## SrAuSnPb [Amm2], 1 + 1 superlattice
DFT-r2SCAN results
N(E) within ~0.4 eV of E$_F$: 0.354 states/eV per atom

## Cu$_3$Ag$_3$In$_2$ [R$\bar{3}$m], superlattice, 2/2 stacking
DFT-r2SCAN results
N(E) within ~0.4 eV of E$_F$: 0.291 states/eV per atom

## LaSc$_3$As$_4$ [Cmmm]
DFT-r2SCAN results
N(E) within ~0.4 eV of E$_F$: 0.117 states/eV per atom

## Pt6AlGa [Fm-3m], 1 + 1 superlattice
DFT-PBEsol results
N(E) within ~0.4 eV of E$_F$: 0.576 states/eV per atom

## TaAlSi [Pmn2$_1$], superlattice, 2/2 stacking
optB86b-vdW results
N(E) within ~0.4 eV of E$_F$: 0.342 states/eV per atom

## CoPdSi2 [P21/m], 1 + 1 superlattice
DFT-PBEsol results
N(E) within ~0.4 eV of E$_F$: 0.314 states/eV per atom

## Zr$_8$Cu$_2$AsP [P4/m], superlattice, 2/2 stacking
MS-B86bl results
N(E) within ~0.4 eV of E$_F$: 0.887 states/eV per atom

## HfTiPd$_6$ [P4/mmm], superlattice, 2/2 stacking
r²SCAN+SOC results
N(E) within ~0.4 eV of E$_F$: 0.619 states/eV per atom

## CoPdMn$_2$ [R$\bar{3}$m]
BEEF-vdW results
N(E) within ~0.4 eV of E$_F$: 0.885 states/eV per atom
spin polarisation in the vicinity of the Fermi level: -18.68 %
largest on-site spin moment: 3.562 μ_B

## Ba$_2$AgAuIn [Pmmm], superlattice, 1/1 stacking
MS-PBEl results
N(E) within ~0.4 eV of E$_F$: 0.607 states/eV per atom

## ScCo2AlGa [Cmmm], 1 + 1 superlattice
revTPSS results
N(E) within ~0.4 eV of E$_F$: 0.667 states/eV per atom

## Ce$_2$O$_3$ [P$\bar{3}$m1]
TM results
N(E) within ~0.4 eV of E$_F$: 1.256 states/eV per atom
spin polarisation in the vicinity of the Fermi level: 90.16 %
largest on-site spin moment: 0.917 μ_B